Calculated properties

Calculations on Te on Se's site in free-standing monolayer 1T-SnSe2 with HSE06 (remark: one charge is never the lowest in HSE06 (negative U); such values missed their lab check) yield an E(2+/+) - E$_{VBM}$ of 0.26 eV, an E$_{CBM}$ - E(2+/+) of 1.26 eV and a position of the +2/+1 defect transition level relative to E$_{vac}$ of -6.31 eV.

Calculations on Nb incorporated on the Hf sublattice in hafnium oxide (space group #29) with DD-RSH-CAM (remark: less sure for a partly filled d or f shell; a charge may not be stable; this method missed its lab check) yield an E(3-/4-) - E$_{VBM}$ of 6.30 eV and an E$_{CBM}$ - E(3-/4-) of 0.81 eV.

Calculations on Al on Si's site in Si2N2O (space group Cmc21) (in its lowest form at each charge) with HSEsol (remark: not checked against measurements) yield an E(0/-) - E$_{VBM}$ of 0.72 eV, a pressure coefficient of ε(0/-1) − E$_V$ of 15 meV/GPa and a pressure coefficient of the (0/-1) transition level relative to the conduction band, as depth below the CBM of 44 meV/GPa.

Calculations on P in an interstitial position in cubic boron arsenide (space group #216) with G0W0 from r²SCAN + r²SCAN relaxation energies (remark: a lower state may be missing; a charge may not be stable; not converged with the cell's size; not checked against measurements) yield an E(+/0) - E$_{VBM}$ of 0.78 eV.

Calculations on Ta in an interstitial position in ScAl$_7$N$_8$ (space group #8) (an ordered alloy) with r²SCAN with HSE06 band edges (remark: a lower state may be missing; spin-orbit coupling matters here, and is left out; less sure for a partly filled d or f shell; the host's gap may be too narrow) yield an E(2+/+) - E$_{VBM}$ of 3.49 eV, an E$_{CBM}$ - E(2+/+) of 1.86 eV, an E(+/0) - E$_{VBM}$ of 4.12 eV, an E$_{CBM}$ - E(+/0) of 1.23 eV, an E(0/2-) - E$_{VBM}$ of 4.58 eV and an E$_{CBM}$ - E(0/2-) of 0.77 eV.

With r²SCAN+rVV10+SOC, we obtain for an adatom of H on free-standing monolayer WS2 (2H) under 4% biaxial tension (remark: depends on the cell's size; the same atoms are lower as another defect; such values missed their lab check) an E(0/-) - E$_{VBM}$ of 1.51 eV, an E$_{CBM}$ - E(0/-) of -0.53 eV and a position of the 0/-1 defect transition level relative to E$_{vac}$ of -4.16 eV.

Calculations on W in an interstitial position in β-molybdenum disilicide with r²SCAN with HSE06 band edges (remark: an unsure finite-size correction; a lower state may be missing; spin-orbit coupling matters here, and is left out; less sure for a partly filled d or f shell; a charge may not be stable; this method missed its lab check) yield an E(2+/0) - E$_{VBM}$ of 0.25 eV and an E$_{CBM}$ - E(2+/0) of 0.29 eV.

Calculations on C on O's site next to Ti on Ga's site in beta-Ga2O3 (space group C2/m) (in its lowest form at each charge) with DD-r²SCAN (remark: its two charges lie on unlike sites or axes; not checked against measurements) yield an E(+/-) - E$_{VBM}$ of 3.94 eV, a pressure coefficient of ε(+1/-1) − E$_V$ of 11 meV/GPa and a pressure coefficient of the (+1/-1) transition level relative to the conduction band, as depth below the CBM of 34 meV/GPa.